Task: estimate the rev-vdW-DF2 result for N adatom on Al/Co-terminated CoAl(110) pre-dosed with Al(CH3) at 6.6 nm⁻² (0.91 nm² cell).
Answer: shortest bond from adsorbate N to surface Co 1.77 Å and shortest bond from adsorbate N to surface Al 1.99 Å